[r2SCAN] La4IrIn3 [P4/mmm]: ε_2 at 3 eV excluding the intraband (Drude) term = 11, ε_2 at 5 eV excluding the intraband (Drude) term = 7.9
[r2SCAN] Ni4Au2Sn7 [C2/m]: per-atom electron population of the occupied Sn(5p) states = 2.7, occupied Sn 5p band centre relative to E_F = -3.76 eV